DFT results

[PBEsol] Ca2Au4ZnGaIn2 [C222], on the lattice of Ba2Au4ZnGaIn2: mean distance to the nearest neighbour = 2.881 Å, mean distance from the Ca site to its 16 nearest neighbours = 3.589 Å
[PET-OMat-S (machine-learned potential)] Y2NS [R3m]: lowest optical phonon at the zone centre (negative if imaginary) = 139.3 cm⁻¹
[PBEsol] calcite-type CdCO3, at p = 3 GPa: shear modulus (Hill average) = 36.78 GPa, Young's modulus (Hill average) = 99.93 GPa, elastic constant C11 = 213.4 GPa, elastic constant C12 = 116.6 GPa, elastic constant C13 = 94.09 GPa
[LDA] Zr2Ge [I4/mcm] (remark: without LO-TO splitting): highest zone-center phonon = 269 cm-1